DFT results

Calculations on a (110) slab of Y2NiP (Amm2) (8.3 Å slab) with r²SCAN yield a DOS near E_F (about ±0.2 eV) of 0.568 states/eV per atom.
Calculations on a (100) slab of PdCo2Ge2 (P4/mbm) (13.6 Å slab) with PBEsol yield a DOS near E_F (about ±0.2 eV) of 0.692 states/eV per atom, a spin polarisation of the electronic states near the Fermi level of -9.37 % and a maximum spin magnetic moment on a single atom of 0.990 Bohr magnetons.
With HSE06, we obtain for a (110) slab of RuNi4Al5 (P4/mmm) (6.2 Å slab) a DOS near E_F (about ±0.2 eV) of 0.381 states/eV per atom.
Calculations on a (010) slab of Zr2O (Pnnm) (8.5 Å slab) with PBEsol yield a DOS near E_F (about ±0.2 eV) of 1.206 states/eV per atom.
Calculations on a (110) slab of RuPdGa2 (P4/mmm) (8.6 Å slab) with HSE06 yield a DOS near E_F (about ±0.2 eV) of 0.279 states/eV per atom.
Calculations on a (001) slab of Sc2W2C3 (C2/m) (5.2 Å slab) with LDA yield a DOS near E_F (about ±0.2 eV) of 0.583 states/eV per atom.
Calculations on a (010) slab of NiGeP3 (Cc) (21.1 Å slab) with PBEsol yield a DOS near E_F (about ±0.2 eV) of 0.292 states/eV per atom.
Calculations on a sheet of MnNiSTe (R3m) (2 layers) with r²SCAN (remark: doubtful) yield a DOS near E_F (about ±0.2 eV) of 0.436 states/eV per atom, a spin polarisation of the electronic states near the Fermi level of 38.45 % and a maximum spin magnetic moment on a single atom of 4.093 Bohr magnetons.
Calculations on a (110) slab of Hf4ZrCo5 (P4/mmm) (4.4 Å slab) with r²SCAN (remark: doubtful) yield a DOS near E_F (about ±0.2 eV) of 0.765 states/eV per atom and a maximum spin magnetic moment on a single atom of 0.918 Bohr magnetons.
With SCAN+rVV10, we obtain for BaBi5 (Immm) a DOS near E_F (about ±0.2 eV) of 0.600 states/eV per atom.
Calculations on the (110) surface of Fe5GaAl4 (P4/mmm) (8.1 Å film) with HISS yield a DOS near E_F (about ±0.2 eV) of 0.162 states/eV per atom, a spin polarisation of the electronic states near the Fermi level of 13.20 % and a maximum spin magnetic moment on a single atom of 2.935 Bohr magnetons.
With OFR2, we obtain for W4Mo2C3 (Cm) a DOS near E_F (about ±0.2 eV) of 0.601 states/eV per atom.